DFT results

Ca2SiSe4 (P21/m), on the lattice of Ca2SiS4; M06; computed smallest direct gap: 3.683 eV
Ta2Te9 (#15); HSE03; computed smallest direct gap: 0.652 eV
Cs2Se5 (#12); DFT-HSE06; computed smallest direct gap: 1.711 eV
palmierite-type strontium orthovanadate, +3% (0001) biaxial strain; B1WC; computed smallest direct gap: 5.333 eV [measured: unstrained Sr3V2O8 (rhombohedral, R-3m): optical gap 3.85 eV (fundamental absorption boundary, optical absorption)]
Ga3InTe2Se2 (#8), uniaxial strain ∥ [010]: -3%; r2SCAN+rVV10; computed smallest direct gap: 0.665 eV
SnSiO4 (#216); DFT-HSE06; computed smallest direct gap: 4.982 eV
Ga2Se3 (gallium sesquiselenide) (#169), +1% (10-10) biaxial strain; DFT-HSE06; computed smallest direct gap: 1.912 eV; energy relative to the unstrained cell: 1.161 meV/atom; mean in-plane stress, positive in tension: 0.774 GPa [measured: unstrained Ga2Se3 (α, sphalerite, F-43m): smallest direct gap 2.1 eV]
V3CuO8 (#12), +0.5% (010) biaxial strain; DFT-HSE06 (remark: doubtful); computed smallest direct gap: 2.580 eV; largest spin moment on one atom: 0.957 μB
AlInSe3 (#36), +1.5% (010) biaxial strain; r2SCAN+rVV10; computed smallest direct gap: 1.609 eV
Al3Ga3ScN7 (#8); DFT-HSE06; computed smallest direct gap: 4.133 eV
ZnSiBiSb (I212121); DFT-r2SCAN (remark: doubtful: the gap is so narrow that the bands may be crossed or inverted); computed smallest direct gap: 0.131 eV
C52H62Si2 (#2), under an applied pressure of 1.5 GPa; DFT (LDA); computed smallest direct gap: 0.531 eV
CdNa2GeSe3Te (#8); evGW0@PBEsol; computed smallest direct gap: 1.959 eV
PbFCl, two-dimensional structure; DFT-HSE06; computed smallest direct gap: 5.345 eV; mean in-plane Young's modulus of the sheet: 51.50 N/m
GaBPAs (R3m), +1.2% biaxial strain in the (0001) plane; DFT-PBEsol; computed smallest direct gap: 1.052 eV
Cr2SrKRbO8 (#160), +1.5% (0001) biaxial strain; r2SCAN+rVV10; computed smallest direct gap: 3.326 eV
Ga3InBP5 (#160), -2.25% (11-20) biaxial strain; GW (G₀W₀@r2SCAN) (remark: doubtful: the result may owe much to the strain of another method's geometry); computed smallest direct gap: 0.764 eV
Cs3SO4Br (#215); r2SCAN+rVV10; computed smallest direct gap: 4.030 eV
GaKGeO4 (#82); DD-RSH-CAM; computed smallest direct gap: 7.841 eV
C6H8As2 (#14), under an applied pressure of 2 GPa; r2SCAN+D3(BJ); computed smallest direct gap: 1.082 eV
Bi2SO6 (Cmce); DFT-HSE06; computed smallest direct gap: 2.545 eV; median energy of the optical transitions: 7.746 eV
BAs (P42/mnm), on the lattice of BP; DFT-HSE06; computed smallest direct gap: 1.784 eV; hole mass (harmonic mean over directions): 0.311 m_e [measured: unstrained BAs (F-43m): smallest direct gap 4.12 eV (298 K, ellipsometry)]
rock-salt lead monotelluride (#225); WC; computed smallest direct gap: 0.710 eV [measured: smallest direct gap 0.32 eV (rocksalt, 300 K)]
BiScO3 (#9); HSEsol; computed smallest direct gap: 3.874 eV
SrGa2O4 (strontium gallate) (#62), constrained to the CaGa2O4 lattice; evGW0@r2SCAN; computed smallest direct gap: 5.761 eV
SnCdO2 (#31), under uniaxial strain of +1.5% in the [010] direction, other dimensions fixed; r2SCAN+rVV10; computed smallest direct gap: 1.038 eV
C8H4N2S2 (#14), under an applied pressure of 4.5 GPa; HSE06+D3; computed smallest direct gap: 3.596 eV; hole mass (harmonic mean over directions): 1.727 m_e
NaSr2O2I (#166), constrained to the Sr2AgO2I lattice; DFT-PBEsol; computed smallest direct gap: 1.702 eV
ZnAg2SiSSe3 (#8); M06; computed smallest direct gap: 2.174 eV
ZnAg2SiSe2Te2 (#5); DFT-HSE06; computed smallest direct gap: 1.217 eV
Bi4CaSrBa2Li4 (#12); DFT-PBEsol; computed smallest direct gap: 0.550 eV
NOClF4 (#108), under an applied pressure of 1 GPa; DFT (LDA); computed smallest direct gap: 1.631 eV